First-principles data

Formula	Space group	Theory	Result
monoclinic Ge5C3	Cm	LDA	volume 13.8 Å³/atom
SrAgGe3	I4mm	SevenNet-0 (machine-learned potential)	lowest optical phonon at the zone centre (negative if imaginary) 33.85 cm⁻¹